Q: What does PBEsol+DMFT give for a (010)-oriented surface of CuPt6Co5 (Cmmm) (slab thickness = 5.7 Å)?
A: The largest screened d-shell local moment in the paramagnetic phase is 1.871 μB and the largest instantaneous d-shell magnetic moment is 2.002 μB.

Q: What does r2SCAN+rVV10 give for trititanium aluminide (Ti3Al) (P63/mmc)?
A: The calculated ε(lowest unoccupied) − ε(highest occupied) is 0.000 eV.

Task: estimate the r²SCAN result for a (11-20)-oriented surface of B2PSb (R3m) (slab thickness = 6.9 Å).
Answer: calculated bandgap 0.55 eV

Task: estimate the PBEsol result for W9VNb2 (Immm).
Answer: G_VRH 130.4 GPa, aggregate Young's modulus Y (VRH) 340.2 GPa, highest Γ-point phonon frequency of the simulation cell 274.6 cm-1, excess enthalpy over a mechanical mixture of Fm-3m VW3 and Fm-3m NbW3 9.015 meV atom⁻¹, Poisson's ratio νH in the Hill approximation 0.304 and longitudinal sound velocity vl (polycrystalline) 5.273 km s⁻¹